Task: estimate the PBE result for In2PAs (space group R3m) (+1.2% biaxial strain in the (11-20) plane).
Answer: out-of-plane strain normal to (11-20) -0.766 %